Computed values

Formula & Symmetry & Case & Theory & CBM effective mass [m0] \\
\hline
Mg2GeSiN4 & P21, monoclinic & -0.5% biaxial strain in the (010) plane & DFT (PBEsol) & 0.31 \\